Formula, Symmetry, Case, Method, Remark, Result
TiPtSi2, Pmn21, -, HISS+SOC, -, electronic DOS in a window of about ±0.2 eV centered on the Fermi energy 0.265 states/eV per atom
monoclinic NbTeBr3, "P2/c, no. 13", "arsenic at the tellurium position, substituted fraction x = 1/8", rVV10, -, total magnetization of the cell 1 μ_B; highest spin magnetic moment among all atomic sites 0.313 μ_B
cubic LaCu7O12, "Im-3, no. 204", -, HSE03, -, electronic DOS in a window of about ±0.4 eV centered on the Fermi energy 0.270 states/eV per atom
Nb2FePd, P4/mmm, "(110) surface, 4.0 Å film", PBEsol, -, electronic DOS in a window of about ±0.2 eV centered on the Fermi energy 1.112 states/eV per atom
hexagonal HfCu2Al, "P6_3/mmc, no. 194", "neutral interstitial copper, supercell size: 32 atoms", HSE06, -, electronic DOS in a window of about ±0.4 eV centered on the Fermi energy 0.259 states/eV per atom
hexagonal Mn3Ge, "P6_3/mmc, no. 194", "gallium at the germanium position, Ga doping level: 16.7%", PBEsol, -, cell parameter a 5.083 Å; length of lattice vector c 4.102 Å; mean dopant-site bond length (CN = 12) 2.549 Å; relative change in volume per atom -0.242 %
tetragonal V3Ru4Ni, "I4/mmm, no. 139", -, BEEF-vdW, -, electronic DOS in a window of about ±0.2 eV centered on the Fermi energy 1.023 states/eV per atom
rhombohedral LiFeTi2O6, "R3, no. 146", -, HSE06, not the ground state, computed width of the largest electronic gap close to EF 3.666 eV; computed E_gap (HOMO-LUMO) 3.666 eV; highest spin magnetic moment among all atomic sites 4.161 μ_B
Cr3Rh7, C2/m, "(110) surface, 14.4 Å film", MACE-MPA-0 (machine-learned potential), not the ground state, surface energy γ 2.43 J/m2
ZrRhAs, F-43m, "neutral As vacancy, 24-atom cell", r²SCAN, -, mean radial displacement of the defect's first coordination shell (positive outward) 0.067 Å; maximum host-atom displacement 0.067 Å
orthorhombic Hf2TiNbSi8, "C222, no. 21", "neutral hafnium on the silicon site (next to 3 Hf, 1 Nb, 9 Si and 1 Ti), supercell size: 36 atoms", PBEsol, -, electronic DOS in a window of about ±0.4 eV centered on the Fermi energy 0.338 states/eV per atom
Ti2PS2, R-3m, "sheet, 1 layer", vdW-DF3-opt2, -, energy of cleavage 0.44 J/m2
Hf2PtAu, -, "(001)-oriented slab, about 13 Å thick, orientation given in the ordered crystal's axes, with zirconium in place of the outermost hafnium", HSE06, -, electronic DOS in a window of about ±0.2 eV centered on the Fermi energy 0.381 states/eV per atom
tetragonal Sc5Ru4Rh, "P4/mmm, no. 123", "(101) slab, 9.3 Å thick film", PBEsol, -, surface energy γ 2.43 J/m2
BeCu2SiTe4, I-42m, -, PET-OMAD-S (machine-learned potential), -, elastic tensor component C44 40.88 GPa; Poisson's ratio (Voigt–Reuss–Hill average) 0.289
RbK4F5, -, "(110) film, about 11 Å thick ({321} on the underlying cubic axes), with Cs for the outermost K", HISS, -, E_vac − E_CBM 0.61 eV
Cd2Zn5S7, R3m, "neutral H interstitial, 42-atom cell, from the pure elements", optPBE-vdW, doubtful: it includes the strain energy of another functional's geometry, defect formation enthalpy ΔHf 2.30 eV
orthorhombic SrMgAgAl2, "Imm2, no. 44", "(010) slab, 9.0 Å thick film", AM05, doubtful, electronic DOS in a window of about ±0.2 eV centered on the Fermi energy 0.583 states/eV per atom
Na2AgAuPb2Se4, P-1, -, rSCAN, doubtful: it includes the strain energy of another functional's geometry, enthalpy of formation -0.65 eV per atom
monoclinic Cd5ZnS2Se4, "Cm, no. 8", -, revM06, -, computed width of the largest electronic gap close to EF 3.362 eV; computed E_gap (HOMO-LUMO) 3.362 eV
monoclinic ordered MoSe1.25Te0.75, "Pm, no. 6", "sulfur at the tellurium position (site 2 of 3), substituted fraction x = 1/6", rVV10, -, computed width of the largest electronic gap close to EF 0.709 eV; computed E_gap (HOMO-LUMO) 0.709 eV
orthorhombic AgC4N3, "Ima2, no. 46", "palladium at the silver position, substituted fraction x = 1/4", LC-ωPBE, doubtful, computed width of the largest electronic gap close to EF 7.982 eV
tetragonal CaCo2BP, "I4mm, no. 107", "iron at the cobalt position, substituted fraction x = 1/10", optB88-vdW, -, electronic DOS in a window of about ±0.4 eV centered on the Fermi energy 0.458 states/eV per atom
tetragonal Cs2PdF4, "P4/mmm, no. 123", "strontium at the cesium position, substituted fraction x = 1/8", r²SCAN, -, total magnetization of the cell 0.999 μ_B; highest spin magnetic moment among all atomic sites 0.205 μ_B
monoclinic ordered InAs0.2Sb0.8, "Cm, no. 8", "neutral antimony-site vacancy (site 1 of 2), 30-atom supercell, elemental reference states", r²SCAN, -, defect formation enthalpy ΔHf 2.62 eV
tetragonal Hf5In3, "P4/mmm, no. 123", "(110) slab, 4.3 Å thick film", BLYP, doubtful: it includes the strain energy of another functional's geometry, surface energy γ 1.07 J/m2
Hf4VC5, -, "(001) film, about 11 Å thick ({100} on the underlying cubic axes), with Si for the outermost C", PBEsol, -, average nearest-neighbor distance ⟨dNN⟩ 2.259 Å; thickness t measured between outermost atomic centres 11.61 Å; dNN between a substituted site and the rest of the film 2.678 Å
rhombohedral Ge5Si2, "R3m, no. 160", "neutral germanium-site vacancy (site 3 of 10), supercell size: 42 atoms", r²SCAN, -, computed E_gap (HOMO-LUMO) 0.000 eV
rhombohedral RuTlF6, "R-3m, no. 166", "(11-20) slab, 7.7 Å thick film", PBEsol, -, average nearest-neighbor distance ⟨dNN⟩ 1.983 Å; extent of the slab's atomic coordinates along the surface normal 6.612 Å; separation of the closest pair of atoms 1.842 Å
CaPtN, P42/mmc, "neutral N interstitial, 24-atom cell, from the pure elements", MACE-MPA-0 (machine-learned potential), -, defect formation enthalpy ΔHf 1.87 eV
monoclinic Cs6K4AgAuBi4, "C2/m, no. 12", -, r²SCAN, -, average bond length from Au to its 2 closest atoms 2.766 Å; average bond length from Ag to its 2 closest atoms 2.770 Å
Sr2MgZn, Fm-3m, -, r²SCAN, -, mean atomic volume 33.1 Å3/atom